According to DFT-LDA, neutral antisite scandium on the tin sublattice (next to 6 Ag and 3 Sc) in ScAgSn (space group P31m) (27 atoms per supercell, pure elements as reference) (remark: doubtful: it includes the strain energy of another functional's geometry) has a defect formation energy of 1.88 eV. According to DFT-LDA, a 2D slab of InSbTe₃ (space group R3m) (2-layer) (remark: doubtful) has a density of states within about 0.2 eV of the Fermi level of 0.120 states/eV per atom.